Relaxed structures from a DFT study of the gas-phase protolysis BCl(OH)2 + H2O → B(OH)3 + HCl

They can include metastable forms and fragments. Learned potentials proposed many of the starting structures.

The reactants' complex (1 B, 1 Cl, 4 H and 3 O atoms, singlet), relaxed in ωB97X-D3(BJ):
9
pbc="F F F"
O -1.692 -0.575 1.819
H -2.482 -0.905 1.371
B -0.739 -0.2 0.928
O -0.913 -0.303 -0.404
H -0.155 0.003 -0.945
Cl 0.782 0.442 1.629
O 1.39 0.643 -1.601
H 2.007 0.047 -2.046
H 1.803 0.848 -0.749
